Computed values

DFT (PBEsol) run on PbAl2HfO6 (No. 121), external pressure of 5 GPa finished: volume change = -2.382 %
r²SCAN+D3(BJ) run on Sn2SSe3 (P-3m1), at 1 GPa finished: volume change = -3.260 %
r2SCAN meta-GGA run on W3Mo5N8 (No. 156), external pressure of 6 GPa finished: volume change = -1.532 %
rev-vdW-DF2 run on trigonal Ge2Sb2Te5, external pressure of 1.5 GPa finished: volume change = -3.459 %
DFT (PBEsol) run on HfTiN2 (No. 123), external pressure of 7.5 GPa finished: volume change = -2.426 %
rev-vdW-DF2 run on h-BN (P63/mmc), at 1.5 GPa finished: volume change = -3.662 %
DFT (PBE) run on AlNbO4 (No. 115), external pressure of 2 GPa finished: volume change = -1.147 %
DFT (PBEsol) run on MgInAlO4 (No. 160), external pressure of 6 GPa finished: volume change = -3.284 %
r2SCAN meta-GGA run on Ti3Mo3Al2C4 (P3m1), at 7.5 GPa finished: volume change = -3.365 %
DFT (PBEsol) run on HfSnSe4 (No. 115), external pressure of 0.5 GPa finished: volume change = -0.765 %
DFT (PBEsol) run on cinnabar HgTe (No. 152), external pressure of 3 GPa finished: volume change = -7.879 %
DFT (PBE) run on TaNb3N4 (No. 166), external pressure of 8 GPa finished: volume change = -2.409 %